Simulation summary

Crystal & System & Functional & Remark & Highest filled level relative to the wurtzite phase's (aligned at the anions) [eV] & Lowest empty level relative to the wurtzite phase's (aligned at the anions) [eV] \\
\hline
sphalerite-structure ZnO:Mg (8.33 at.% of cations) & stress-free, one quasi-random Zn44Mg4O48 cell & HSE06 on r2SCAN+rVV10 geometries & not checked against measurements & 0.02 & -0.11 \\
sphalerite-structure Al$_{0.75}$Sc$_{0.25}$N:La (8.33 at.% of cations) & stress-free, one quasi-random Al32Sc12La4N48 cell & HSE06 on r2SCAN+rVV10 geometries & not checked against measurements & -0.12 & -0.30 \\